First-principles data

YAG garnet, tantalum-for-aluminum substitution, on the 16a site with 6 O neighbours at a mean 1.92 Å / DFT-HSE06 / Ta–O nearest-neighbour bond length for charge -1: 2.02 Å / off-centre displacement of the Ta atom at charge -1: 0.25 Å / Ta–O nearest-neighbour bond length for charge -2: 2.10 Å / off-centre displacement of the Ta atom at charge -2: 0.30 Å
Dy2O3 (space group Ia-3), interstitial Ta / DFT-HSE06 / Ta–O nearest-neighbour bond length for charge +5: 1.97 Å / Ta–O nearest-neighbour bond length for charge +4: 2.03 Å / Ta–O nearest-neighbour bond length for charge +3: 2.11 Å / Ta–O nearest-neighbour bond length for charge +2: 2.20 Å / Ta–O nearest-neighbour bond length for charge +1: 2.24 Å / Ta–O nearest-neighbour bond length for charge 0: 2.27 Å
tetragonal zirconia, tantalum-for-zirconium substitution / DD-RSH-CAM (remark: this charge state isn't settled) / Ta–O nearest-neighbour bond length for charge +1: 1.93 Å / off-centre displacement of the Ta atom at charge +1: 0.01 Å / Ta–O nearest-neighbour bond length for charge 0: 2.01 Å / off-centre displacement of the Ta atom at charge 0: 0.01 Å / Ta–O nearest-neighbour bond length for charge -2: 2.06 Å / off-centre displacement of the Ta atom at charge -2: 0.30 Å
monoclinic hafnium oxide (space group P2_1/c, no. 14), tantalum-for-hafnium substitution / DFT-r2SCAN / Ta–O nearest-neighbour bond length for charge 0: 2.02 Å / off-centre displacement of the Ta atom at charge 0: 0.03 Å / Ta–O nearest-neighbour bond length for charge -1: 2.10 Å / off-centre displacement of the Ta atom at charge -1: 0.06 Å
HZO (HfZrO4) (space group P2_1, no. 4), tantalum-for-hafnium substitution, an ordered alloy / DFT-HSE06 / Ta–O nearest-neighbour bond length for charge +1: 1.91 Å / off-centre displacement of the Ta atom at charge +1: 0.02 Å / Ta–O nearest-neighbour bond length for charge 0: 2.00 Å / off-centre displacement of the Ta atom at charge 0: 0.03 Å / Ta–O nearest-neighbour bond length for charge -1: 2.10 Å / off-centre displacement of the Ta atom at charge -1: 0.06 Å
tetragonal PbTiO3 (space group P4mm), Ta on Ti's site / DD-RSH-CAM / Ta–O nearest-neighbour bond length for charge +1: 1.80 Å / off-centre displacement of the Ta atom at charge +1: 0.13 Å / Ta–O nearest-neighbour bond length for charge 0: 1.82 Å / off-centre displacement of the Ta atom at charge 0: 0.16 Å